Q: What does PBE give for NaCl-type TbN (ε_[111] = +1.6%, uniaxial)?
A: The average electron speed at the Fermi level is 0.845 10⁵ m/s, the largest single-site spin moment (m_max) is 5.874 μ_B, the E(ε) − E(0) is 2.879 meV atom⁻¹ and the σ (uniaxial, tension positive) is 4.214 GPa.
In the lab, unstrained TbN (rock salt, Fm-3m) shows an ordered moment of 7 μB (for Tb).